First-principles data

formula & system & theory & remark & ΔE_B(O 1s, initial state) with respect to the pristine-film O average [eV] & O 1s BE shift (initial state only, same atom, defective minus pristine) [eV] \\
\hline
a-InGaZnO (In:Ga:Zn = 1:4:1) & O atom (bonded to 1 In and 2 Ga; 1.91 Å from the defect) at interstitial H (charge -1; as a hydroxyl; nearest metals Ga at 2.5 Å, Ga at 2.6 Å, In at 2.8 Å, Ga at 2.8 Å and Ga at 3.6 Å) & DFT (r2SCAN) & not checked against measurements; a learned potential made the glass; metals trap two of the electrons, and in HSE06 such forms are almost never as stable as charge +1; without the cell's charged background, about 0.2 eV higher per unit of positive charge; with the core hole its sign may differ & 0.12 & -0.13 \\